Crystal, Space group, System, Theory, Average distance from Br to its 4 nearest neighbors [Å]
ordered CaMgAsI0.5Br0.5, No. 25, 2/2 superlattice, DFT-PBEsol, 2.869